Task: estimate the DFT (PBE) result for ordered Ge2.5Si0.5N4 [R-3m] ((0001)-plane biaxial strain: -3%).
Answer: relative change in the (0001) interplanar spacing 0.892 %

Q: What does DFT (PBEsol) give for Ge7Si [P3m1] (+2% biaxial strain in the (0001) plane)?
A: The relative change in the (0001) interplanar spacing is -0.844 %.

Q: What does DFT (PBEsol) give for AgCrSeTe [R3m] (+1.5% biaxial strain in the (0001) plane)?
A: The relative change in the (0001) interplanar spacing is -1.102 %.

Q: What does rev-vdW-DF2 give for ScGe2SbS5 [P3m1] ((0001)-plane biaxial strain: +1%)?
A: The relative change in the (0001) interplanar spacing is -0.727 %.